{"compound": "monoclinic SrSi(AsO4)2", "space_group": "C2/m", "method": "DFT-r2SCAN", "m*_DOS (electrons) [m0]": 0.48, "conduction-band effective DOS at 300 K [cm^-3]": 8.3e+18, "energy offset of the second conduction band from the first [eV]": 1.59, "hole mass [m0]": 2.1, "density of states effective mass of holes [m0]": 4.5, "VB effective density of states at 300 K [cm^-3]": 2.4e+20}
{"compound": "tetragonal LaPuCd2Sb2O2", "space_group": "P4mm", "method": "DFT-r2SCAN", "Sb 5p orbital occupancy per atom": 4.2, "occupied Sb 5p band centre relative to the VBM [eV]": -2.48, "O 2p orbital occupancy per atom": 4.7, "occupied O 2p band centre relative to the VBM [eV]": -4.63}
{"compound": "tetragonal Sc3HfNi4", "space_group": "I4/mmm", "method": "DFT-r2SCAN", "Sc 3d orbital occupancy per atom": 1.9, "occupied Sc 3d band centre relative to EF [eV]": -2.29, "Hf 5d orbital occupancy per atom": 3.2, "occupied Hf 5d band centre relative to EF [eV]": -2.65, "Ni 3d orbital occupancy per atom": 8.9, "occupied Ni 3d band centre relative to EF [eV]": -2.20}
{"compound": "Ti3Ru2Pt", "space_group": "P4/mmm", "method": "DFT-r2SCAN", "shortest Ti–Ru distance [Å]": 2.64, "shortest Ti–Pt distance [Å]": 2.71}
{"compound": "tetragonal Rb2UI5Cl", "space_group": "I4mm", "method": "r²SCAN+U", "m*_DOS (electrons) [m0]": 19, "conduction-band effective DOS at 300 K [cm^-3]": 2e+21, "E(next same-spin CB) − E(lowest CB) [eV]": 0.36, "hole mass [m0]": 2.9, "density of states effective mass of holes [m0]": 3.8, "VB effective density of states at 300 K [cm^-3]": 1.9e+20}
{"compound": "monoclinic BaHfH6", "space_group": "P2/c", "method": "DFT-r2SCAN", "E_hull [meV per atom]": 0.0, "cohesion energy [eV/atom]": 3.28, "theoretical density [g cm⁻³]": 5.92, "spin-orbit-corrected formation energy per atom [eV/atom]": -0.478}
{"compound": "orthorhombic Mg6Ni5Cu", "space_group": "Cmmm", "method": "DFT-r2SCAN", "plasma energy [eV]": 5.65, "rms Fermi velocity ⟨v_F²⟩^(1/2) [×10⁵ m/s]": 6.55, "resistivity–mean free path product (ρλ) [×10⁻¹⁶ Ω m²]": 11.4, "ωp,min [eV]": 5.34, "maximum plasma frequency [eV]": 5.84, "electrical resistivity times electron mean free path (ρ·λ) for transport along the best axis [×10⁻¹⁶ Ω m²]": 10.4}
{"compound": "monoclinic Cs5I3Br2", "space_group": "C2/m", "method": "r²SCAN+rVV10", "conduction-band effective mass at 5° from the c axis [m0]": 0.37, "electron effective mass perpendicular to that direction [m0]": 0.38}
{"compound": "orthorhombic Sr2TeO5", "space_group": "Cmcm", "method": "DFT-r2SCAN", "electron m* (∥ a) [m0]": 0.46, "electron effective mass along the c axis [m0]": 0.61, "me*[010] [m0]": 0.86}
{"compound": "monoclinic NaSmP2S6", "space_group": "P2_1/c", "method": "DFT-r2SCAN", "remark": "4f levels left out", "E_hull [meV per atom]": 0.0, "theoretical density [g cm⁻³]": 3.19}
{"compound": "monoclinic LiInSnCl4", "space_group": "P2_1/m", "method": "r²SCAN+rVV10", "abs(CQ) for In [MHz]": 143, "highest NQR transition frequency for In [MHz]": 23.6, "electric field gradient Vzz at Sn [×10²¹ V/m²]": -17.4, "quadrupole asymmetry parameter for tin": 0.14}
{"compound": "La4SiPSe2", "space_group": "P2/m", "method": "r²SCAN+rVV10", "elastic modulus c46 [GPa]": 20.8}
{"compound": "Ba6N3H2I", "space_group": "P-3m1", "method": "r²SCAN+rVV10", "theoretical SOC-corrected minimum direct gap [eV]": 1.27}
{"compound": "Cs2PS5", "space_group": "P-1", "method": "r²SCAN+rVV10", "E_hull [meV per atom]": 0.0, "cohesion energy [eV/atom]": 3.48, "theoretical density [g cm⁻³]": 3.11}
{"compound": "2H-tungsten disulfide", "space_group": "P6_3/mmc", "experimental value": "density 7.5 g/cm³ (tungstenite, hexagonal, 283 K), bulk modulus 61 GPa; WS2 (P63/mmc): Young's modulus 302.4 GPa (monolayer)", "method": "r²SCAN+rVV10", "shear modulus μ [GPa]": 43.1, "Young's modulus [GPa]": 105, "lateral contraction ratio ν": 0.21, "theoretical density [g cm⁻³]": 7.58, "B [GPa]": 41.0, "AU": 6.3}
{"compound": "Ca2NiIr4P3", "space_group": "P-4m2", "method": "DFT-r2SCAN", "elastic modulus c11 [GPa]": 229, "elastic modulus c12 [GPa]": 166, "elastic modulus c13 [GPa]": 142, "elastic modulus c33 [GPa]": 293, "elastic modulus c44 [GPa]": 64.4, "elastic modulus c66 [GPa]": 89.6}
{"compound": "monoclinic P4O7 (tetraphosphorus heptoxide)", "space_group": "P2_1/c", "method": "r²SCAN+rVV10", "shortest P–O distance [Å]": 1.45}
{"compound": "monoclinic Zn3Fe2(SeO3)6", "space_group": "P2_1/c", "method": "r²SCAN+U", "formation energy from the elements [eV/atom]": -1.24}
{"compound": "TiMnAl2", "space_group": "P4/mmm", "method": "DFT-r2SCAN", "⟨q_Bader⟩(Ti) [e]": 0.98, "⟨q_Bader⟩(Mn) [e]": -0.53, "⟨q_Bader⟩(Al) [e]": -0.22}
{"compound": "BaLa3Ti4O12", "space_group": "P1", "method": "r²SCAN+U", "shear modulus μ [GPa]": 76.8, "Young's modulus [GPa]": 200, "lateral contraction ratio ν": 0.30, "theoretical density [g cm⁻³]": 6.14, "B [GPa]": 164, "AU": 0.13}
{"compound": "triclinic C20H6F8N6O6", "space_group": "P-1", "method": "r²SCAN+rVV10", "me* [m0]": 7.10}
{"compound": "Ag3Te2", "space_group": "P4mm", "method": "r²SCAN+rVV10", "formation energy from the elements [eV/atom]": -0.03}
{"compound": "tetragonal Ni6RhZn", "space_group": "P4/mmm", "method": "DFT-r2SCAN", "plasma energy [eV]": 5.59, "rms Fermi velocity ⟨v_F²⟩^(1/2) [×10⁵ m/s]": 4.35, "resistivity–mean free path product (ρλ) [×10⁻¹⁶ Ω m²]": 8.72, "ωp,min [eV]": 5.26, "maximum plasma frequency [eV]": 5.75, "electrical resistivity times electron mean free path (ρ·λ) for transport along the best axis [×10⁻¹⁶ Ω m²]": 7.88}
{"compound": "cubic MgPdAgIn", "space_group": "F-43m", "method": "DFT-r2SCAN", "volume-normalized absorption cross section of a small nanosphere in water (400–700 nm) [μm²/μm³]": 28, "volume-normalized absorption cross section of a small nanosphere in water (700–1350 nm) [μm²/μm³]": 1.0}
{"compound": "tetragonal BaIrAuGa2", "space_group": "P4/mmm", "method": "DFT-r2SCAN", "density of states at the Fermi level with spin-orbit coupling [per eV per atom]": 0.26}
{"compound": "monoclinic C2H3K2O5P", "space_group": "P2_1/c", "method": "r²SCAN+rVV10 shifted to the HSE06 gap", "direct optical absorption onset E_onset at 1 μm⁻¹ [eV]": 7.02, "theoretical onset–gap separation (E_onset − E_gap) [eV]": 0.02, "direct optical absorption onset E_onset at 10 μm⁻¹ [eV]": 7.48, "direct absorption coefficient at 589 nm [per μm]": 0.00, "ideal solar cell efficiency for a 0.5 μm thick absorber with direct absorption only [%]": 0.0}
{"compound": "trigonal CaMgMnF6", "space_group": "P-31c", "method": "r²SCAN+U shifted to the HSE06 gap", "index of refraction at 589 nm for light polarized perpendicular to the c-axis": 1.46, "RI at 589 nm (along c)": 1.44}
{"compound": "cubic Ti6SnBi", "space_group": "Pm-3", "method": "DFT-r2SCAN", "volume-normalized absorption cross section of a small nanosphere in water (400–700 nm) [μm²/μm³]": 16, "volume-normalized absorption cross section of a small nanosphere in water (700–1350 nm) [μm²/μm³]": 4.6}
{"compound": "monoclinic Ba2AsSe4", "space_group": "P2_1/m", "method": "r²SCAN+rVV10", "electric field gradient Vzz at As [×10²¹ V/m²]": 8.84, "quadrupole asymmetry parameter for arsenic": 0.46, "abs(CQ) for As [MHz]": 66.5, "highest NQR transition frequency for As [MHz]": 34.4}
{"compound": "hexagonal La2ScZn3", "space_group": "P6_3/mmc", "method": "DFT-r2SCAN", "abs(CQ) for Sc [MHz]": 2.41, "highest NQR transition frequency for Sc [MHz]": 0.516, "electric field gradient Vzz at Zn [×10²¹ V/m²]": 3.69, "quadrupole asymmetry parameter for zinc": 0.60, "abs(CQ) for Zn [MHz]": 10.9, "highest NQR transition frequency for Zn [MHz]": 3.08}
{"compound": "tetragonal Mn2Fe3Ge", "space_group": "I4_1/amd", "method": "DFT-r2SCAN", "Mn 3d orbital occupancy per atom": 5.7, "occupied Mn 3d band centre relative to EF [eV]": -2.78, "Fe 3d orbital occupancy per atom": 6.8, "occupied Fe 3d band centre relative to EF [eV]": -2.66, "Ge 4s orbital occupancy per atom": 1.5, "occupied Ge 4s band centre relative to EF [eV]": -9.90}
{"compound": "ScCo2Ga", "space_group": "P4/mmm", "method": "DFT-r2SCAN", "L* value": 79, "CIE a*": -2, "b*": 6, "C* value in CIELAB color space": 6}